First-principles data

H at the Σ9 (221)[1-10] symmetric tilt grain boundary in fcc Rh, interstitial, 1.15 solute atoms per nm² | PBEsol + Landauer transport (remark: the same calculation in r2SCAN missed its lab check on pure metals' clean boundaries; may not be converged) | Δγ_GB (specific resistance change from the clean GB): 0.001 fΩ m² | specific resistance: 0.409 fΩ m² | mean reflection coefficient for electrons: 47.9 % | area-normalised Landauer conductance, G/A: 1.170 ×10¹⁵ S/m²
Mo-doped Σ5 (310)[001] symmetric tilt grain boundary in fcc Ir, taking the place of iridium atoms, 1.07 solute atoms per square nanometre | PBEsol + Landauer transport (remark: the same calculation in r2SCAN missed its lab check on pure metals' clean boundaries; may not be converged) | Δγ_GB (specific resistance change from the clean GB): 0.041 fΩ m² | specific resistance: 0.825 fΩ m² | mean reflection coefficient for electrons: 62.9 % | area-normalised Landauer conductance, G/A: 0.7626 ×10¹⁵ S/m²
asymmetric coincidence-site-lattice boundary Σ23 (5 -14 3)/(-5 -13 6) in bcc Mo, misoriented by 40.5°, with interstitial O, site 27 of 86, sorted from most to least stable with an ML potential, 0.66 solute atoms nm⁻² | PBEsol + Landauer transport (remark: the same calculation in r2SCAN missed its lab check on pure metals' clean boundaries) | Δγ_GB (specific resistance change from the clean GB): 0.031 fΩ m² | specific resistance: 0.922 fΩ m² | mean electron reflection probability for incidence from the (5 -14 3) grain: 53.9 % | mean electron reflection probability for incidence from the (-5 -13 6) grain: 53.4 % | area-normalised Landauer conductance, G/A: 0.5820 ×10¹⁵ S/m²
O in an interstitial site of the Σ3 (111)[1-10] symmetric tilt boundary of CsCl-type RuAl, 6.49 solutes per nm² of boundary | LAK + Landauer transport (remark: the same calculation in r2SCAN missed its lab check on pure metals' clean boundaries; the functionals differ widely on the added resistance; may not be converged) | Δγ_GB (specific resistance change from the clean GB): 0.51 fΩ m² | specific resistance: 2.04 fΩ m² | mean reflection coefficient for electrons: 73.9 % | area-normalised Landauer conductance, G/A: 0.3629 ×10¹⁵ S/m²
interstitial B at the Σ5(310)[001] STGB in CsCl-type NiAl, 3.86 solutes per nm² of boundary | LAK + Landauer transport (remark: the same calculation in r2SCAN missed its lab check on pure metals' clean boundaries) | Δγ_GB (specific resistance change from the clean GB): 0.264 fΩ m² | specific resistance: 0.858 fΩ m² | mean reflection coefficient for electrons: 46.1 % | area-normalised Landauer conductance, G/A: 0.5376 ×10¹⁵ S/m²
C interstitial at the asymmetric 64° (8 -9 1 12)/(3 2 -5 -18) grain boundary in hcp Ru, site 32 of 106, sorted from most to least stable with an ML potential, 0.8 solute atoms nm⁻² | r2SCAN + Landauer transport (remark: this method missed its lab check on pure metals' clean boundaries) | Δγ_GB (specific resistance change from the clean GB): 0.021 fΩ m² | specific resistance: 0.712 fΩ m² | mean electron reflection probability for incidence from the (8 -9 1 12) grain: 54.2 % | mean electron reflection probability for incidence from the (3 2 -5 -18) grain: 56.1 % | area-normalised Landauer conductance, G/A: 0.7743 ×10¹⁵ S/m²
S segregated to the Σ11 (332)[1-10] symmetric tilt GB in face-centred cubic Cu, interstitial occupancy, solute areal density of 3.34×10¹⁴ cm⁻² | LAK + Landauer transport (remark: the same calculation in r2SCAN missed its lab check on pure metals' clean boundaries; may not be converged) | Δγ_GB (specific resistance change from the clean GB): 0.294 fΩ m² | specific resistance: 0.480 fΩ m² | mean reflection coefficient for electrons: 35.0 % | area-normalised Landauer conductance, G/A: 0.7286 ×10¹⁵ S/m²
F interstitial at the Σ5 (310)[001] symmetric tilt GB of L12 Al3Sc, 0.95 solutes per nm² of boundary | r2SCAN + Landauer transport (remark: this method missed its lab check on pure metals' clean boundaries; may not be converged) | Δγ_GB (specific resistance change from the clean GB): 0.020 fΩ m² | specific resistance: 1.81 fΩ m² | mean reflection coefficient for electrons: 51.1 % | area-normalised Landauer conductance, G/A: 0.2828 ×10¹⁵ S/m²